compound & symmetry & method & result \\
\hline
Cs$_{2}$SrV$_{4}$O$_{12}$ & P4/mmm & r²SCAN & E$_{g}$ (r2SCAN, no SOC) 3.03 eV \\
Zr$_{4}$O & Cmce & r²SCAN & L* value 80; redness (a*) -1; b* 3; C*$_{ab}$ 3 \\
CuPdSe$_{4}$ & P2/c & r²SCAN & density of electronic states at ε$_{F}$ 0.66 per eV per atom \\
Ca2Mo3O8 & P-1 & r²SCAN+U & bulk elastic modulus 125 GPa \\
CaCu$_{2}$F$_{6}$ & I4/mmm & r²SCAN+U & cell volume per atom 12.2 A^3/atom \\
TiMn2Ir3 & Cmmm & r²SCAN & unsigned on-site spin magnetic moment (Ir, w/ SOC) 0.41 μ_B; net spin magnetic moment including spin–orbit interaction 9.02 μB per formula unit \\
Pd3GaO6 & Cmmm & r²SCAN & per-atom electron population of the occupied O(2p) states 4.8; barycentre of the filled part of the O 2p band referenced to the Fermi energy -4.95 eV \\
PdAg$_{12}$Au$_{3}$ & P4/mmm & r²SCAN & density of electronic states at ε$_{F}$ 0.25 per eV per atom \\